When the (10$\bar{1}$) surface of calcium iron oxide Ca$_2$Fe$_7$O$_{11}$ in C2/m is calculated with r2SCAN+rVV10, the work function Φ is 4.1 eV.
When the (11$\bar{2}$1) surface of Cu$_2$ZrSn intermetallic in P6$_3$/mmc is calculated with GGA-PBEsol, the work function Φ is 4.3 eV.
When the (100) surface of NdMg$_5$Ni intermetallic in Cmcm (spin polarisation off) is calculated with GGA-PBEsol, the work function Φ is 3.5 eV.
We ran r2SCAN meta-GGA on the (102) surface plane of cerium copper germanide CeCu2Ge2 in I4/mmm, no. 139 and found that its work function Φ is 3.4 eV.
When the (131) surface of ScHf3S6 in C2/m is calculated with r2SCAN+rVV10, the work function Φ is 3.7 eV.
We ran r2SCAN meta-GGA on the (101) surface of strontium zinc germanide SrZn$_4$Ge$_3$ in P4/mmm and found that its work function Φ is 3.0 eV.
When the (01$\bar{1}$3) surface of gold tin selenide AuSn$_3$Se$_2$ in P$\bar{3}$m1 is calculated with r2SCAN+rVV10, the work function Φ is 4.2 eV.
When the (111) surface of ScPdAg2 in I4/mmm is calculated with r2SCAN meta-GGA, the work function Φ is 4.1 eV.
When the (001) surface of Lu$_3$Pd$_2$Ga$_9$ intermetallic in Immm is calculated with r2SCAN meta-GGA, the work function Φ is 3.8 eV.
We ran r2SCAN meta-GGA on the (321) surface of BaIn intermetallic in Pm$\bar{3}$m and found that its work function Φ is 2.8 eV.
We ran r2SCAN meta-GGA on the (103) surface of OsPdAl2 in P4/mmm and found that its work function Φ is 4.5 eV.
When the (310) surface of L12 NbZn$_3$ in Pm$\bar{3}$m is calculated with GGA-PBEsol, the work function Φ is 4.0 eV.
When the (111) surface of hafnium silicide Hf$_2$Si in I4/mcm is calculated with DFT-LDA, the work function Φ is 4.1 eV.
We ran r2SCAN meta-GGA on the (111) surface of SrAg$_2$In$_2$ intermetallic in Pnma and found that its work function Φ is 3.5 eV.
We ran r2SCAN meta-GGA on the (001) surface of tantalum iridium boride Ta$_2$Ir$_3$B$_5$ in C2/m and found that its work function Φ is 5.4 eV.
We ran r2SCAN meta-GGA on the (041) surface of TiPtZn$_2$ intermetallic in Cmcm and found that its work function Φ is 4.2 eV.
We ran r2SCAN meta-GGA on the (201) surface of PdCu$_5$Ga$_2$ intermetallic in Pbam and found that its work function Φ is 4.8 eV.
When the (301) surface of TaNb$_4$W$_4$ intermetallic in I4/mmm is calculated with r2SCAN meta-GGA, the work function Φ is 4.7 eV.
We ran r2SCAN meta-GGA on the (111) surface of ordered Ni$_3$Sn$_{0.5}$Si$_{0.5}$ in P4/mmm and found that its work function Φ is 4.6 eV.
When the (211) surface of ScPd in Pm-3m is calculated with r2SCAN meta-GGA, the work function Φ is 3.4 eV.
When the (100) surface of Zr$_5$Ge$_2$Te$_2$ in Cmce is calculated with r2SCAN+rVV10, the work function Φ is 3.9 eV.
We ran r2SCAN meta-GGA on the (221) surface of L12 TiIr3 in Pm-3m and found that its work function Φ is 4.7 eV.
When the (10$\bar{1}$4) surface of scandium indium nitride Sc$_2$In$_2$N in R$\bar{3}$m is calculated with r2SCAN+rVV10, the work function Φ is 3.4 eV.
When the (40$\bar{1}$) surface of In$_3$Se$_2$S$_2$ in C2/m is calculated with r2SCAN meta-GGA, the work function Φ is 4.3 eV.